Calculated properties

1. W(110) with one threefold-site O atom per two top-layer W atoms (2×1 periodicity), C atom (in C3H9Si; bonded to 3 H and Si; one of 3 alike) of the adsorbed product of the step SiMe3(NMe2) → SiMe3* + NMe2*, at a coverage of 0.88/nm²: r2SCAN on r2SCAN+rVV10 geometries (remark: the product may have lower forms) ground-state Bader charge of C -0.78 e
2. clean Ru(0001), band of the C-H stretch of CH2 bonded to three Ru (the lower in wavenumber of 2 such; one mode per cell) at the reacting site after the step Me* → CH2* + H* (earlier: Me is adsorbed alone), in-plane cell area of 1.0 nm²: rev-vdW-DF2 (remark: the product may have lower forms) ⟨d⟩ of the stretching bonds 1.215 angstrom
3. amorphous In-Ga-Zn oxide (In:Ga:Zn = 5:1:3), Ga atom (bonded to 4 O; 3.34 Å from the defect) at an O vacancy (charge +2; the missing O was bonded to 2 In and 1 Ga; nearest metals In at 1.4 Å, In at 2.5 Å, Zn at 2.9 Å, Ga at 3.0 Å and Zn at 3.3 Å): DFT-r2SCAN (remark: such values missed their lab check; a learned potential made the glass; includes a lasting rearrangement of the glass; the sign means little, as η is near 1) C_Q (e²qQ/h) of ⁷¹Ga -17.3 MHz, asymmetry ηQ of the quadrupole coupling tensor 0.91
4. GaN(10-10), with one NH2 on each top Ga and one H on each top N, Mo atom (bonded to 2 O and 2 Cl, and to 2 N of the surface) of intact adsorbed MoO2Cl2, coverage 1.01 per nm²: r2SCAN+rVV10 height above the topmost non-hydrogen atom of the adsorbate-free surface 1.5 angstrom
5. hydroxylated rutile SnO2(110), with 4.7 terminal OH and 4.7 bridging OH per nm², reaction O-SnMe3* + H2O → O-SnMe2(OH)* + CH4 (co-reactant's ligand exchange; following O-H* + SnMe4 → O-SnMe3* + CH4; the grafted Sn is bonded to one O of the surface), 1.29 nm² cell: r2SCAN+rVV10 (remark: other bonds change too; sensitive to the slab's thickness) zero-point energy correction to the activation energy from the adsorbed state -0.16 eV, ZPE correction to the transition state energy, referenced to the separated reactants -0.05 eV, ZPE correction to the reaction energy, separated reactants → separated products 0.01 eV
6. amorphous form of InGaZnO4, Zn atom (with a share of the trapped electrons; neighbours O at 2.01, 2.09, 2.30 and 2.31 Å; nearest metal Ga at 2.40 Å; 1.72 Å from the defect) at an O vacancy holding one H (charge -1; as H on metal; the missing O was bonded to 1 In, 1 Ga and 1 Zn; nearest metals Ga at 1.7 Å, Zn at 1.7 Å, In at 2.4 Å, Ga at 2.6 Å and In at 2.9 Å): r2SCAN ΔSCF (remark: not checked against measurements; a learned potential made the glass; it may ionize in a larger cell; metals trap two of the electrons, and in HSE06 such forms are almost never as stable as charge +1; without the cell's charged background, about 0.2 eV higher per unit of positive charge) Zn 2p core-level shift (CLS) from the mean Zn binding energy in the pristine film -0.28 eV
7. amorphous In-Ga-Zn oxide (In:Ga:Zn = 1:2:1), Ga atom (with a share of the trapped electrons; neighbours O at 1.85, 1.90 and 1.93 Å; nearest metal Ga at 2.48 Å; 1.8 Å from the defect) at an O vacancy (charge 0; the missing O was bonded to 1 In and 2 Ga; nearest metals Ga at 1.5 Å, Ga at 1.8 Å, In at 2.9 Å, In at 2.9 Å and Zn at 3.2 Å): LAK ΔSCF on r2SCAN geometries (remark: not checked against measurements; a learned potential made the glass) Ga 2p core-level shift (CLS) from the mean Ga binding energy in the pristine film -0.47 eV
8. Ti-Al compound TiAl3 (space group I4/mmm), vanadium substitutional on Ti: DFT-r2SCAN (remark: not checked against measurements) defect formation energy of dissolved V, chemical potentials fixed by bulk V and bulk Ti 0.48 eV
9. sapphire (Al2O3), Y–La defect pair (Y_Al–La_Al), q = +1, S = 1/2, approximately C1 symmetry: PBEsol on HSE06 geometries N↑ − N↓ summed over all Al atoms 0.00 electrons, N↑ − N↓ summed over all La atoms 0.04 electrons, N↑ − N↓ summed over all O atoms 0.96 electrons, N↑ − N↓ summed over all Y atoms 0.00 electrons
10. parallel bilayer of MgCl2 on GaS in AbbA AbC stacking, anion positions in capital letters, lowest plane first, strained to remove the lattice mismatch: optB86b-vdW (remark: not checked against measurements) ΔE_stack (reference: AbbA BcA) 53.32 meV per unit cell, van der Waals gap (distance between facing atomic planes) 3.665 angstrom, change in electrostatic potential from the bottom vacuum to the top vacuum 51.4 mV
11. m-ZrO2 in P21/c co-substituted on the anion sublattice by N (1.56%) and Cl (1.56%), fully relaxed Zr32O62NCl supercell: DFT-r2SCAN (remark: not checked against measurements) short lattice constant of the pseudocubic cell 5.166 angstrom, bpc (apc ≤ bpc ≤ cpc) 5.256 angstrom, long-axis lattice parameter of the pseudocubic cell 5.314 angstrom
12. reaction Rh(CH2CHCHCH2)(Cp)* → Rh(CH2CHCCH2)(Cp)* + H* on Rh(111) precovered with 12.7 H per nm², in-plane cell area 1.57 nm²: harmonic transition-state theory on r2SCAN+rVV10//rev-vdW-DF2 (remark: the same calculation in rev-vdW-DF2 missed its lab check on clean surfaces' barriers; an adsorbate's ring lies on the surface, and has nearly left its metal; an adsorbed state may be short-lived; the barrier may be too high, as the path starts above the reactants' lowest state; the slab's lower magnetic state isn't used; may be too fast, as any rise to the separated fragments isn't counted) log10 of the forward rate constant in s⁻¹ at 200 °C -2.9, log10 of the forward rate constant in s⁻¹ at 300 °C -0.1, log10 of the forward rate constant in s⁻¹ at 400 °C 1.9